Calculated properties

According to WC, HfSi3O8 (space group C2, monoclinic) (-1.6% uniaxial strain parallel to [001]) has a mean electron effective mass of 0.66 electron masses. According to r²SCAN, m-zirconia (-1.5% uniaxial strain parallel to [010]) has a mean electron effective mass of 2.47 electron masses.